DFT results

PET-MAD-S 1.6 (machine-learned potential) gives Hf2Sn2SeS7 [P1] (under biaxial strain of +1% in the (001) plane) a volume of 21 Å³ per atom.